Compound; Case; Theory; Remark; Result
indium-doped rocksalt Zn0.67Mg0.33O, dopant site fraction 8.33%, compensating cation-vacancy site fraction 4.17%; zero stress, one Zn26Mg16In4O48 special quasirandom structure (SQS); r2SCAN+rVV10; the same calculation in HSE06 missed its lab check; calculated band gap (counting any defect levels) 2.10 eV
bilayer with SnS2 below and ZrSSe above, AbC AcB stacking, ZrSSe layered Se-Zr-S from the bottom; atomic planes listed from the bottom, A/B/C for anions, layers strained to share one in-plane unit cell; HSE06 on r2SCAN+rVV10 geometries; not checked against measurements; calculated band gap 1.25 eV
polar orthorhombic (Pca21) ZrO2 with Y on 6.25% of the cation sites and Cl on 3.12% of the anion sites; zero stress, one Zr30Y2O62Cl2 special quasirandom structure (SQS); HSE06 on r2SCAN+rVV10 geometries; not checked against measurements; calculated band gap (counting any defect levels) 5.39 eV
gadolinium-doped HfO2 in the polar Pca2_1 phase, Gd on 6.25% of cation sites with compensating V_O on 1.56% of O sites; coherent with the (111) plane of the polar phase at 0% biaxial strain, in its own most stable orientation, one SQS supercell (Hf30Gd2O63); HSE06 on r2SCAN+rVV10 geometries; "not checked against measurements; 4f levels left out"; calculated band gap (counting any defect levels) 4.91 eV
O-deficient La-doped monoclinic HfO2 (P21/c), 6.25% of cations replaced by La, 1.56% of O sites vacant to balance the dopant and 3.12% more vacant and uncompensated; zero stress, one Hf30La2O61 special quasirandom structure (SQS); HSE06 on r2SCAN+rVV10 geometries; not checked against measurements; calculated band gap (counting any defect levels) 1.20 eV
wurtzite ZnO with Li on 4.17% of the cation sites and compensating vacancies on 2.08% of the O sites; zero stress, one Zn46Li2O47 special quasirandom structure (SQS); r²SCAN; the same calculation in HSE06 missed its lab check; calculated band gap (counting any defect levels) 1.24 eV
antipolar o-HfO2 (Pbca) with Ti substituted at 6.25% of the cation sites; coherent with the (001) plane of the polar phase at 0% biaxial strain, in its own most stable orientation, one SQS supercell (Hf30Ti2O64); r²SCAN; not checked against measurements; calculated band gap (counting any defect levels) 3.39 eV
Ca/Ge co-substituted wurtzite GaN with cation-site fractions of 4.17% Ca and 4.17% Ge; zero stress, one Ga44Ca2Ge2N48 special quasirandom structure (SQS); HSE06 on r2SCAN+rVV10 geometries; this method missed its lab check; calculated band gap (counting any defect levels) 3.10 eV
planar-constrained hexagonal h-GaN with 8.33% of the cations replaced by Li and 16.7% by Zr; zero stress, one Ga36Zr8Li4N48 special quasirandom structure (SQS); LDA; the same calculation in HSE06 missed its lab check; calculated band gap (counting any defect levels) 1.13 eV
planar-constrained hexagonal h-AlN with 8.33% of the cations replaced by Zn and 8.33% by Ti; epitaxially strained to the (0001) plane of the wurtzite phase at +1% biaxial strain, single Al40Zn4Ti4N48 SQS; r2SCAN+rVV10; the same calculation in HSE06 missed its lab check; calculated band gap (counting any defect levels) 1.43 eV
strontium-doped Hf0.75Zr0.25O2 in the polar Pca2_1 phase, Sr on 3.12% of cation sites with compensating V_O on 1.56% of O sites; zero stress, one Hf23Zr8SrO63 special quasirandom structure (SQS); HSE06 on r2SCAN+rVV10 geometries; not checked against measurements; calculated band gap (counting any defect levels) 5.12 eV
vacancy-compensated Mg-doped Hf0.5Zr0.5O2 in the antipolar Pbca structure, 3.12% Mg on cation sites, 1.56% V_O on O sites; coherent with the (001) plane of the polar phase at +3% biaxial strain, in its own most stable orientation, one SQS supercell (Zr16Hf15MgO63); r²SCAN; not checked against measurements; calculated band gap (counting any defect levels) 4.34 eV